Simulation summary

- wurtzite gallium nitride (space group No. 186), V_N center, charge +2, spin 1/2, about C3v symmetry, nucleus: Ga with 4 N at 1.93 to 1.98 Å, 3.05 Å from the atom with the most spin, mean of 6 alike: DD-PBE0 on HSE06 geometries (remark: this charge is never the stable one; rough, as it's sensitive to the k-mesh; the isotropic part lacks core polarization) isotropic hyperfine parameter a(⁶⁹Ga) 21.7 MHz, ⁶⁹Ga anisotropic hyperfine parameter b (A∥ = a + 2b) 1.44 MHz